Co2NiAl [P4/mmm]
functional: hybrid DFT (HSE06)
remark: without LO-TO splitting
highest-frequency Γ mode without LO–TO splitting: 338 cm-1

monoclinic Al2Cu2STe3 [C2, no. 5]
functional: DFT-PBEsol
volume: 24 Å³/atom